Computed values

compound; functional; remark; result
B-site zinc with a neighboring hydrogen adatom in a substrate-free single layer of h-BN; dielectric-dependent range-separated hybrid r²SCAN; -; "stable defect charge q (E_F = midgap) 0.00 e; largest stable q (signed) 1 e; lowest thermodynamically stable charge state -2 e"
adsorbed Si atom (Si_ad) on free-standing monolayer 1T-SnS2; rev-vdW-DF2; a further charge may be stable; stable defect charge q (E_F = midgap) 1 e
Bi on Mo's site in free-standing monolayer 2H-MoTe2; dielectric-dependent range-separated hybrid r²SCAN; a charge is only barely stable; "stable defect charge q (E_F = midgap) 0.00 e; largest stable q (signed) 1 e; lowest thermodynamically stable charge state -2 e"
adjacent in-plane (Cl_S)2 pair in free-standing monolayer 2H-MoS2; r²SCAN+rVV10; -; stable defect charge q (E_F = midgap) 1 e
Pt-site Os in free-standing 1T-PtS2 single layer; hybrid DFT (HSE06); -; "stable defect charge q (E_F = midgap) 0.00 e; largest stable q (signed) 1 e; lowest thermodynamically stable charge state -1 e"
substitutional Cr on the W site in freestanding 2H-WTe2 monolayer; hybrid DFT (HSE06); -; "stable defect charge q (E_F = midgap) 0.00 e; largest stable q (signed) 0.00 e; lowest thermodynamically stable charge state -1 e"
interstitial H inside the layer of free-standing monolayer GaS; r²SCAN+rVV10; -; stable defect charge q (E_F = midgap) 1 e
substitutional Lu on the W site in freestanding 2H-WSe2 monolayer; dielectric-dependent range-separated hybrid r²SCAN; a further charge may be stable; "stable defect charge q (E_F = midgap) -1 e; largest stable q (signed) 1 e; lowest thermodynamically stable charge state -2 e"
Ti_Se defect in a free-standing InSe monolayer; r²SCAN+rVV10; -; stable defect charge q (E_F = midgap) 0.00 e
OH on Se's site in free-standing monolayer GeSe (puckered); dielectric-dependent range-separated hybrid r²SCAN; -; "stable defect charge q (E_F = midgap) -1 e; largest stable q (signed) 1 e; lowest thermodynamically stable charge state -1 e"
Sn-site Pb in free-standing 1T-SnSe2 single layer; hybrid DFT (HSE06); -; "stable defect charge q (E_F = midgap) 0.00 e; largest stable q (signed) 0.00 e; lowest thermodynamically stable charge state -1 e"
Sb adatom on a freestanding GaSe monolayer; dielectric-dependent range-separated hybrid r²SCAN; -; "stable defect charge q (E_F = midgap) 0.00 e; largest stable q (signed) 1 e; lowest thermodynamically stable charge state -1 e"
an adatom of F on free-standing monolayer WS2 (2H) under 2% biaxial tension; dielectric-dependent range-separated hybrid r²SCAN; -; "stable defect charge q (E_F = midgap) 0.00 e; largest stable q (signed) 1 e; lowest thermodynamically stable charge state -1 e"
(O_Se)_2 complex on adjacent sites across the thickness of a free-standing 2H-MoSe2 single layer; dielectric-dependent range-separated hybrid r²SCAN; a charge is only barely stable; "stable defect charge q (E_F = midgap) 0.00 e; largest stable q (signed) 0.00 e; lowest thermodynamically stable charge state -1 e"
adsorbed Pd atom (Pd_ad) on free-standing monolayer 1T-ZrSe2; r²SCAN+rVV10; -; stable defect charge q (E_F = midgap) 0.00 e